* electron-impact cracking of ScCl2(SH) gas to ScCl2⁺ + SH + 2e⁻: r2SCAN-D4//ωB97X-D3(BJ) (remark: not checked against measurements) thermodynamic threshold energy at 0 K 10.96 eV